| Formula | Symmetry | System | Functional | Remark | Result |
|---|---|---|---|---|---|
| monoclinic ZrO2 | P21/c | F on O's site next to Nb on Zr's site, charge 0, spin 1, on the O site with 3 Zr at a mean 2.09 Å, about C1 symmetry, nucleus: O with 3 Zr at 2.13 to 2.25 Å and 1 Nb at 2.20 Å, 2.2 Å from the atom with the most spin | r²SCAN on HSE06 geometries | - | ¹⁷O quadrupolar coupling constant C_Q -0.94 MHz; Voronoi atomic spin population ρ 0.062 electrons |
| zircon-type HfSiO4 | - | aluminum substitutional on silicon paired with interstitial hydrogen, charge +1, spin 1/2, about C1 symmetry, nucleus: O with 1 Si at 1.63 Å and 2 Hf at 2.12 to 2.33 Å, 2.67 Å from the atom with the most spin | r²SCAN on HSE06 geometries | - | ¹⁷O quadrupolar coupling constant C_Q 2.83 MHz; Voronoi atomic spin population ρ 0.075 electrons |
| hafnium zirconium oxide (HfZrO4) | Pc | fluorine substitutional on oxygen paired with a tungsten substitutional on hafnium, polar orthorhombic phase, Hf and Zr in alternate (001) planes, charge +1, spin 1, on the O site with 2 Hf and 1 Zr at a mean 2.11 Å, about C1 symmetry, nucleus: O with 1 W at 2.07 Å, 2 Zr at 2.15 to 2.28 Å and 1 Hf at 2.23 Å, 2.07 Å from the atom with the most spin | PBEsol on HSE06 geometries | the sign means little, as η is near 1 | ¹⁷O quadrupolar coupling constant C_Q -1.47 MHz |
| α-Al2O3 | R-3c | Tc on Al's site, charge +1, spin 3/2, about C3 symmetry, nucleus: O with 3 Al at 1.88 to 2.05 Å and 1 Tc at 2.00 Å, 2.0 Å from the atom with the most spin, mean of 3 alike | r²SCAN on HSE06 geometries | - | ¹⁷O quadrupolar coupling constant C_Q 2.64 MHz; Voronoi atomic spin population ρ 0.069 electrons |
| monoclinic HfO2 | P2_1/c | nitrogen substitutional on oxygen paired with interstitial copper, charge +1, spin 1/2, on the O site with 3 Hf at a mean 2.08 Å, about C1 symmetry, nucleus: O with 1 Cu at 1.94 Å and 3 Hf at 2.13 to 2.19 Å, 1.94 Å from the atom with the most spin | r²SCAN on HSE06 geometries | - | ¹⁷O quadrupolar coupling constant C_Q -2.94 MHz; Voronoi atomic spin population ρ 0.065 electrons |